DFT results

* substrate-free HfO$_{2}$ film 5 cation layers thick, cut parallel to the (110) plane of the tetragonal P42/nmc crystal, indices in the a, b, c = 3.6, 3.6, 5.2 Å setting, adsorbate-free, no symmetry breaking allowed: r²SCAN+rVV10 (remark: not checked against measurements; keeps its phase only while its symmetry is held) surface stress along the 5.04 Å cell edge (tensile positive) 4.31 N/m, in-plane surface stress normal to the 5.04 Å lattice vector (positive = tensile) 5.65 N/m, magnitude of the surface shear stress along the 5.04 Å cell edge 6.44 N/m